compound & symmetry & method & remark & result & measured \\
\hline
Sc$_{6}$RuPd$_{5}$ & Cmmm & DFT (r2SCAN) & - & L* (CIELAB colour) 70; a* 4; CIE 1976 b* coordinate 8; CIELAB chroma C* 9 & - \\
CuSeO4·5H2O & P-1 & r2SCAN+U+rVV10 & - & θ$_{CW}$ -0.33 K & Curie-Weiss temperature = 0.05 K (paramagnetic Cu sublattice at (1/2,1/2,0) only, NMR) \\
ZrTi$_{4}$Ni$_{2}$ & Cmmm & DFT (r2SCAN) & - & L* (CIELAB colour) 82; a* 0.00; CIE 1976 b* coordinate 7; CIELAB chroma C* 7 & - \\
K$_{3}$Tl$_{3}$CoO$_{8}$ & R$\bar{3}$m & DFT (r2SCAN) & - & atomic volume 15.6 Å^3/atom & - \\
LaMgNi & Pmma & DFT (r2SCAN) & - & formation energy per atom -0.22 eV per atom & - \\
Hf2AsP & P63/mmc & DFT (r2SCAN) & - & Hf 5d electron count per atom (filled states) 3.1; As 4s electron count per atom (filled states) 1.5; band center ε_4s − E$_{F}$ of occupied As states -11.67 eV; As 4p electron count per atom (filled states) 3.8; band center ε_4p − E$_{F}$ of occupied As states -3.66 eV; P 3p electron count per atom (filled states) 3.7 & - \\
K$_{2}$HfTiO$_{5}$ & Cmc2$_{1}$ & r2SCAN shifted to the HSE06 gap & - & refractive index n along [100] at λ = 589 nm 1.86; refractive index at 589 nm for light polarized along b 1.88; index of refraction for c-polarized light (589 nm) 1.87 & - \\
La$_{2}$Ni$_{3}$InGe$_{4}$ & P$\bar{4}$m2 & DFT (r2SCAN) & - & calculated E$_{g}$ 0.00 eV & - \\
Ta$_{6}$PtGa & Pm$\bar{3}$ & DFT (r2SCAN) & - & imaginary dielectric function ε$_{2}$ (interband only) at 0.5 eV 98; imaginary dielectric function ε$_{2}$ (interband only) at 0.75 eV 36; imaginary dielectric function ε$_{2}$ (interband only) at 1 eV 27; imaginary dielectric function ε$_{2}$ (interband only) at 1.25 eV 43; imaginary dielectric function ε$_{2}$ (interband only) at 1.5 eV 52; imaginary dielectric function ε$_{2}$ (interband only) at 2 eV 33 & - \\
Ba$_{2}$PdPt$_{3}$Ga$_{4}$ & P$\bar{4}$m2 & DFT (r2SCAN) & - & average net Bader charge per Ba atom 1.30 e; average net Bader charge per Pd atom -0.60 e; average net Bader charge per Pt atom -1.24 e; average net Bader charge per Ga atom 0.43 e & - \\
SrZnGe$_{2}$ & Cmcm & DFT (r2SCAN) & - & shear elastic modulus 30.9 GPa; Young's modulus E 78.5 GPa; Poisson ratio 0.27; density 5.61 g/cm³; K 56.5 GPa; Ranganathan–Ostoja-Starzewski anisotropy index 1.3 & - \\
MnNi4Zn & C2/m & DFT (r2SCAN) & - & Mn 3d electron count per atom (filled states) 5.7; band center ε_3d − E$_{F}$ of occupied Mn states -2.68 eV; Ni 3d electron count per atom (filled states) 8.9; band center ε_3d − E$_{F}$ of occupied Ni states -1.89 eV; Zn 3d electron count per atom (filled states) 9.9; band center ε_3d − E$_{F}$ of occupied Zn states -7.44 eV & - \\
DyY2In3Te6 & C2/m & hybrid DFT (HSE06) & 4f levels left out & calculated minimum direct band gap 0.95 eV & - \\
ZnBeS$_{2}$ & Cm & DFT (r2SCAN) & - & second-order elastic constant C$_{11}$ 172 GPa; second-order elastic constant C$_{12}$ 37.8 GPa; second-order elastic constant C$_{13}$ 52.2 GPa; second-order elastic constant C$_{22}$ 157 GPa; second-order elastic constant C$_{23}$ 59.6 GPa; second-order elastic constant C$_{33}$ 156 GPa & - \\
HgThV$_{2}$O$_{8}$ & I$\bar{4}$m2 & DFT (r2SCAN) & - & effective hole mass parallel to the ab plane 7.6 m₀; effective hole mass along the crystallographic c axis 9.0 m₀ & - \\
CsVP2O7 & P21/c & r2SCAN+U shifted to the HSE06 gap & - & n$_{∞}$ 1.68; electronic dielectric constant 2.82; refractive index at a wavelength of 589 nm 1.70; long-wavelength Δn 0.048; birefringence at a wavelength of 589 nm 0.056; reciprocal dispersive power 32 & - \\